At the r2SCAN level, IrCoNi2Al4 (space group I4mm) shows a volume of 12.2 A^3/atom.